DFT results

Compound & Case & Theory & Remark & Result \\
\hline
Cl-terminated Ge(111) (one Cl per top Ge atom) with 6.4 Cl per nm² additionally adsorbed & reaction HCl(g) → Cl(surface) + 1/2 H2(g), periodic surface cell, 1.25 nm² in area & RPBE//r2SCAN+rVV10 & r2SCAN+rVV10 missed its lab check on metals; a rebuilt layer, which a real surface needn't reach & integral reaction energy at this coverage, averaged from zero coverage -0.02 eV \\
clean GaAs(110) surface after uptake of 8.9 F atoms/nm² & reaction 1/2 F2(g) → F(surface), periodic surface cell, 1.35 nm² in area & r2SCAN+rVV10 & this method missed its lab check on metals; a rebuilt layer, which a real surface needn't reach & integral reaction energy at this coverage, averaged from zero coverage -3.55 eV; average ΔE of reaction over the coverage range from 5.9 per nm² to the present coverage -3.44 eV \\
initially unpassivated silver (111) surface with sulfur adsorbed to an areal density of 3.5 atoms/nm² & reaction 1/2 S2(g) → S(surface), periodic surface cell, 0.86 nm² in area & RPBE//r2SCAN+rVV10 & r2SCAN+rVV10 missed its lab check & integral reaction energy at this coverage, averaged from zero coverage -0.72 eV; average ΔE of reaction over the coverage range from 1.2 per nm² to the present coverage -0.74 eV \\
initially bare Pd(111), after adsorbing 11.4 Cl per nm² & reaction HCl(g) → Cl(surface) + 1/2 H2(g), 0.79 nm² cell & rev-vdW-DF2//r2SCAN+rVV10 & r2SCAN+rVV10 missed its lab check; a rebuilt layer, which a real surface needn't reach; its electronic state is in doubt; r2SCAN+rVV10's magnetism here may be an artefact & integral reaction energy at this coverage, averaged from zero coverage -0.39 eV \\
initially unpassivated niobium (110) surface with nitrogen adsorbed to an areal density of 3.3 atoms/nm² & reaction N(g) → N(surface), periodic surface cell, 0.92 nm² in area & RPBE//r2SCAN+rVV10 & r2SCAN+rVV10 missed its lab check & integral reaction energy at this coverage, averaged from zero coverage -7.30 eV \\
initially bare Ru(10-10), after adsorbing 2.2 Cl per nm² & reaction HCl(g) → Cl(surface) + 1/2 H2(g), 0.92 nm² cell & rev-vdW-DF2//r2SCAN+rVV10 & r2SCAN+rVV10 missed its lab check; its electronic state is in doubt; r2SCAN+rVV10's magnetism here may be an artefact & integral reaction energy at this coverage, averaged from zero coverage -1.77 eV \\
initially bare α-quartz SiO2(0001), closed by siloxane bridges, after replacing 2.8 O per nm² by S & reaction O(surface) + H2S(g) → S(surface) + H2O(g), periodic surface cell, 1.44 nm² in area & RPBE//r2SCAN+rVV10 & not checked against measurements & integral reaction energy at this coverage, averaged from zero coverage 1.14 eV; average ΔE of reaction over the coverage range from 1.4 per nm² to the present coverage 0.65 eV \\
InGaZnO$_{4}$ (amorphous, initially bare) after HF adsorption to a surface coverage of 3.4 per square nanometer & reaction HF(g) → HF(surface, split or whole), periodic surface cell, 1.16 nm² in area & rev-vdW-DF2//r2SCAN+rVV10 & not checked against measurements; a rebuilt layer, which a real surface needn't reach; one patch of a glass that a learned potential made & integral reaction energy at this coverage, averaged from zero coverage -1.73 eV; average ΔE of reaction over the coverage range from 1.7 per nm² to the present coverage -1.86 eV \\
initially bare hexagonal La2O3(0001), after adsorbing 5.8 HF per nm² & reaction HF(g) → HF(surface, split or whole), 1.20 nm² cell & RPBE//r2SCAN+rVV10 & not checked against measurements; a rebuilt layer, which a real surface needn't reach & integral reaction energy at this coverage, averaged from zero coverage -2.03 eV; average ΔE of reaction over the coverage range from 3.3 per nm² to the present coverage -1.91 eV \\
initially bare α-Al2O3(1-102), after replacing 1.6 O per nm² by 2 Br each & reaction O(surface) + Br2(g) → 2 Br(surface) + 1/2 O2(g), 1.22 nm² cell & RPBE//r2SCAN+rVV10 & not checked against measurements; a rebuilt layer, which a real surface needn't reach & integral reaction energy at this coverage, averaged from zero coverage 0.40 eV \\
initially bare anatase TiO2(001), after adsorbing 10.9 HF per nm² & reaction HF(g) → HF(surface, split or whole), 1.28 nm² cell & rev-vdW-DF2//r2SCAN+rVV10 & not checked against measurements; a rebuilt layer, which a real surface needn't reach; the starting surface has a lower form & integral reaction energy at this coverage, averaged from zero coverage -1.30 eV; average ΔE of reaction over the coverage range from 7.0 per nm² to the present coverage -0.99 eV \\
diamond(100)-(2×1) with each dimer atom capped by one H, plus 3.0 nm⁻² adsorbed HCl & reaction HCl(g) → HCl(surface, split or whole), periodic surface cell, 1.01 nm² in area & HSE06//r2SCAN+rVV10 & r2SCAN+rVV10 missed its lab check on metals; a rebuilt layer, which a real surface needn't reach & integral reaction energy at this coverage, averaged from zero coverage 0.36 eV; average ΔE of reaction over the coverage range from 2.0 per nm² to the present coverage -0.10 eV \\
SrTiO$_{3}$(001) (tetragonal, TiO$_{2}$-terminated), starting from the bare surface, with 5.0 O per square nanometre exchanged for 2 Cl apiece & reaction O(surface) + 2 HCl(g) → 2 Cl(surface) + H2O(g), periodic surface cell, 1.21 nm² in area & HSE06//r2SCAN+rVV10 & not checked against measurements; a rebuilt layer, which a real surface needn't reach & integral reaction energy at this coverage, averaged from zero coverage -1.42 eV; average ΔE of reaction over the coverage range from 2.5 per nm² to the present coverage -1.13 eV \\
4H-SiC(11$\bar{2}$0) with 7.5 O per nm² adsorbed onto the initially bare surface & reaction 1/2 O2(g) → O(surface), periodic surface cell, 1.07 nm² in area & HSE06//r2SCAN+rVV10 & r2SCAN+rVV10 missed its lab check on metals; a rebuilt layer, which a real surface needn't reach & integral reaction energy at this coverage, averaged from zero coverage -4.27 eV; average ΔE of reaction over the coverage range from 3.7 per nm² to the present coverage -4.63 eV \\
initially bare GaN(10-10), after adsorbing 12.2 Cl per nm² & reaction Cl(g) → Cl(surface), 0.99 nm² cell & HSE06//r2SCAN+rVV10 & not checked against measurements; a rebuilt layer, which a real surface needn't reach & integral reaction energy at this coverage, averaged from zero coverage -2.53 eV \\
initially bare Rh(100), after adsorbing 0.9 S per nm² & reaction 1/2 S2(g) → S(surface), 1.15 nm² cell & rev-vdW-DF2//r2SCAN+rVV10 & r2SCAN+rVV10 missed its lab check & integral reaction energy at this coverage, averaged from zero coverage -3.68 eV \\